Computed values

Calculations on Zn_Si–C_Si in diamond cubic silicon (charge state 0, C_3v symmetry) with r2SCAN meta-GGA (remark: another spin is lower in r2SCAN) yield an average C–Si bond length (3 bonds of the defect C, 64-site supercell, single k-point) of 1.953 Å and a total spin magnetic moment of 2 μB.